the aqueous cleavage of the Si-H bond of Si(GeH3)3-H (a cluster model of SiGe) by OH⁻ with N(CH3)4⁺, 3 further explicit waters, etchant at 1 mol/L, its parts already together, associative path | PBE0-D3(BJ)/SMD//B3LYP-D4 (remark: this method missed its lab check) | activation free energy at 25 °C (largest rise from the reactants or any earlier minimum): 76.9 kJ/mol | log10 of the per-bond transition state theory rate in s⁻¹ at 25 °C with 1 M preformed etchant complex: -0.7
the gas-phase protolysis SiH3N(CH3)2 + H2O2 → SiH2(N(CH3)2)(OOH) + H2 | ωB97M-V//ωB97X-D3(BJ) (remark: this method missed its lab check on activation energies) | singlet TS enthalpy relative to isolated reactants (T = 298 K): 126.2 kJ/mol
tetragonal (P42/nmc) HfO2 with Sc on 6.25% of the cation sites and P on 6.25% of the cation sites, stress-free, one quasi-random Hf28Sc2P2O64 cell | r²SCAN+rVV10 (remark: the tetragonal cell is distorted, and is tetragonal only on average; the cell is held, and may deform if free) | effective frequency of the polar phonons: 213 cm-1
a free-standing (111) film of 5 cation layers cut from cubic (fluorite, Fm-3m) CeO2, with 5 HF taken up on each face per 51 Å² cell | r²SCAN+rVV10 (remark: not checked against measurements) | interlayer relaxation between cation layers 1 and 2 relative to the bulk (numbered from the surface, averaged over both faces): -0.1 % | interlayer relaxation between cation layers 2 and 3 relative to the bulk (numbered from the surface, averaged over both faces): 0.0 %
a single Sn adatom at a close-packed step of Au(100) | RPBE (remark: the same calculation in r2SCAN+rVV10 missed its lab check on barriers) | Ed on the upper terrace (hop mechanism): 0.648 eV | ledge diffusion barrier, hopping at the foot of the step: 0.335 eV | E_hop for descent over the step (from the upper edge): 0.762 eV | additional step-edge barrier for hopping down, taken as descent saddle energy minus terrace saddle energy: 0.094 eV | descent saddle-point energy for the exchange mechanism, relative to the upper-edge adsorption site: 0.500 eV | ES barrier for descent by exchange, E_saddle(step) − E_saddle(terrace): -0.168 eV
heavily Mn-doped 4H-SiC (P6_3mc) with 6.25% substitution on the Si sublattice (3.0×10²¹ cm⁻³), periodic array of neutral dopants, site beside 4 C (quasi-cubic), at the undoped r2SCAN lattice, site symmetry 3m, no spin-orbit coupling | DFT (r2SCAN) (remark: not checked against measurements; another form is close in energy, and other methods may prefer it; a negative gap means that bands overlap) | theoretical E_LUMO − E_HOMO of the doped cell over the sampled k-points: -0.391 eV
added chlorine atom in amorphous Ti₄₂C₁₇N₄₁, in one cell, at the most stable site, with nearby atoms Ti 2.58, Ti 2.86, Ti 2.87, N 2.95, Ti 3.05, Ti 3.17 Å away, without zero-point energy | RPBE on rescaled r²SCAN geometries (remark: not checked against measurements; a site's energy may be too low, if the glass itself settled; a most stable site has a host atom moved to another place, and a lower one may have been missed; a learned potential made the glass) | solution energy per atom at the most stable site relative to Cl₂ gas: -0.68 eV
hydroxylated monoclinic HfO₂(001) surface (7.6 bridging OH/nm²), surface O atom (bonded to H and 2 Hf; 0.2 Å below the adsorbate-free surface's top heavy atom) beside reacted NF3 (split into NO (with O from the slab, on O) and 3 × F (on Hf)), coverage 0.95 per nm² | HSE06 ΔSCF on r²SCAN+rVV10 geometries (remark: its lab check passed, but had no case like this; other products may be lower) | BE(O 1s) relative to E_vac of the surface prior to adsorption (single-line experimental calibration): 537.53 eV | O 1s binding energy shift relative to the substrate peak: 2.22 eV
vanadium aluminium carbide (P6₃/mmc), Sb diffusing by the vacancy mechanism, on Al's site, paired with a vacancy of Al | DFT (r2SCAN) (remark: this method missed its lab check) | activation energy of diffusion at a fixed vacancy concentration: 0.32 eV
the reaction Rh(Me-amd)(CO)2* → Rh(Me-amd)(CO)* + CO* on Rh(111) precovered with 5.1 C2H5 per nm², 1.57 nm² cell, Me-amd: N,N'-dimethylacetamidinate | r²SCAN+rVV10//rev-vdW-DF2 (remark: the same calculation in rev-vdW-DF2 missed its lab check on clean surfaces' barriers; a ligand is bound by another atom than usual; the slab's lower magnetic state isn't used) | reaction barrier measured from the adsorbed reactant: 0.15 eV
Nb₄N₃ (I4/mmm), Pd solute, rich limits set by the pure elements or spontaneous vacancies, ignoring other compounds | optB86b-vdW on r²SCAN geometries (remark: not checked against measurements) | Q_int (equilibrium, Nb-rich, from the most stable site): 4.45 eV | Q_int (equilibrium, N-rich, from the most stable site): 6.46 eV
Pca2_1 ZrO₂ (101) slab in vacuum (8 cation layers), polar axis c, with 3 NH3 taken up on each face per 37 Å² cell | r²SCAN+rVV10 (remark: not checked against measurements; it may have no barrier to the lower form; sensitive to the arrangement of H; only metastable) | ΔE_vac (P+ surface minus P− surface): -1.19 eV
reaction MoCp(CO)2(NO)* + O* → Mo(cyclo[CCHCHCHCH])(CO)2(NO)* + OH* on Mo(110) precovered with 11.4 O per nm², 1.75 nm² cell | r²SCAN+rVV10//rev-vdW-DF2 (remark: the same calculation in rev-vdW-DF2 missed its lab check on clean surfaces' barriers; the layer has a lower arrangement that the search missed; the layer rearranges into a higher form than its reference, and a lower one may exist; the clean surface's cell may differ in width) | change in apparent activation energy relative to the clean surface, both measured from the gas phase: 3.63 eV
gaseous ReO(OMe), name: methoxooxorhenium | G0W0@ωB97X-D3(BJ)//ωB97X-D3(BJ) (remark: not checked against measurements) | vertical ionization energy from occupied level 7 (counted from the HOMO, degenerate levels as one): 13.4 eV | vertical ionization energy from occupied level 8 (counted from the HOMO, degenerate levels as one): 13.7 eV | vertical ionization energy from occupied level 9 (counted from the HOMO, degenerate levels as one): 16.6 eV | vertical ionization energy from occupied level 10 (counted from the HOMO, degenerate levels as one): 17.3 eV | vertical ionization energy from occupied level 11 (counted from the HOMO, degenerate levels as one): 23.2 eV | vertical ionization energy from occupied level 12 (counted from the HOMO, degenerate levels as one): 28.5 eV
Li/Ti co-doped zinc-blende GaN (2.08% Li and 4.17% Ti, as fractions of cation sites), stress-free, one quasi-random Ga45Ti2LiN48 cell | DFT (r2SCAN) (remark: not checked against measurements) | energy difference from the wurtzite phase, E − E_wurtzite: 22.3 meV per formula unit
gas-phase reaction VI4 → VI3 + I | a collision-limit estimate on CCSD(T)//PBE0-D3(BJ) (remark: not checked against measurements; the program warned about an electronic state) | log10 of the upper limit to the high-pressure-limit rate constant (s⁻¹) at 200 °C: -3.0 | log10 of the upper limit to the high-pressure-limit rate constant (s⁻¹) at 300 °C: 0.6 | log10 of the upper limit to the high-pressure-limit rate constant (s⁻¹) at 400 °C: 3.1
initially bare amorphous InGaZnO4, then modified (added HCl: 1.7 per nm²), recoil ejection of Cl from the surface, kick along the outward normal to the Cl atom, which has 1 Cl-Ga bond to the surface and lies 0.61 Å below the highest atom, 1.16 nm² cell at 0 K, one trajectory after a recoil of 5.158 eV | r²SCAN molecular dynamics (remark: a learned potential made the glass) | peak retarding force on the recoiling chlorine atom: 2.36 eV/Å | upward displacement of the Cl atom at maximum force: 0.67 Å | polar ejection angle θ as the Cl clears the surface: 29 ° | lateral kinetic energy of the Cl atom as it clears the surface: 0.21 eV | E_kin of the slab at the instant the ejected Cl clears the surface: 0.19 eV | max atomic displacement (slab atoms, at the time of Cl escape): 0.91 Å
reaction Ir(Cp)* → Ir(cyclo[CCHCHCHCH])* + H* on Ir(211) | harmonic transition-state theory on RPBE//rev-vdW-DF2 (remark: an adsorbate's ring lies on the surface, and has nearly left its metal) | log10 kb (s⁻¹ per site, unit coverages) at 300 °C: 6.7
otherwise clean Si0.75Ge0.25(001)-2×1, band of the Si-H stretch of SiH bonded to Ge and two Si (one mode per cell) at the reacting site before the step H* + H* → H2(g) (at the two atoms of one dimer (Si-H and Si-H)), 2.4 nm² cell | r²SCAN+rVV10 (remark: not checked against measurements) | integrated IR absorption intensity per cell, polarised along the surface normal: 4.9 km/mol
otherwise clean GaP(110) surface, reaction H2(g) + CH3* → H* + CH4(g) (exchange with a surface group; the molecule's H atom bonds to the surface group's C atom, and the rest of the molecule stays on the surface) at a surface Ga atom, a neighbouring P bears H, 1.25 nm² cell | transition-state theory on RPBE//r²SCAN+rVV10 (remark: not checked against measurements) | log10 of the gas-surface reaction rate per available site (s⁻¹) at a reactant partial pressure of 1 Torr and 400 °C: -8.2 | log10 of the gas-surface reaction rate per available site (s⁻¹) at a reactant partial pressure of 1 Torr and 550 °C: -6.2 | log10 of the gas-surface reaction rate per available site (s⁻¹) at a reactant partial pressure of 1 Torr and 700 °C: -4.7
nitrogen interstitial in the subsurface region of Ru(101̄0), the most weakly bound atom of an adsorbed layer of 10.1 N atoms/nm² (7 per cell), with the others left on the surface, most stable site 2.15 to 4.3 Å deep | rev-vdW-DF2 (remark: this method missed its lab check on pure metals; reference state: metastable, as a structure with two adatoms bonded lies lower) | energy with respect to surface-adsorbed N: 1.54 eV
dititanium nitride (P4₂/mnm), K solute, rich limits set by the pure elements or spontaneous vacancies, ignoring other compounds | optB86b-vdW on r²SCAN geometries (remark: the same calculation in r2SCAN missed its lab check; this route is in doubt) | activation energy for Ti-vacancy-mediated diffusion at equilibrium under Ti-rich conditions, referenced to the most stable site: 5.41 eV | N-rich equilibrium activation enthalpy of diffusion via V_Ti, with its most stable site as the zero of energy: 3.24 eV
an O vacancy near the interface of Al2O3 on In-terminated InAs(001), 1.1 Å into the amorphous Al2O3 from interface 2, the lower cation-terminated (001) face of InAs against Al2O3, at a site bonded to 2 Al + 1 In, Fermi level at the VBM of InAs, against O2 molecules | DFT (r2SCAN) (remark: one site in one model; not checked against measurements) | formation energy of the defect with charge q = 0: 4.78 eV
H-passivated Si(111) (one H per top Si) after 5.2 per nm² of H-to-Cl exchange, one impact of a neutral 25 eV Ar atom, incident along the normal, aimed at a point 0.1 Å from the highest Si atom, on a line that passes 0.10 Å from H 1.5 Å above the top and 0.10 Å from Si at the top, slab at 0 K, at the moment of the greatest force on the projectile | DFT (r2SCAN) (remark: not checked against measurements; one trajectory, not a mean) | E_pot relative to the resting slab plus the isolated projectile: 7.42 eV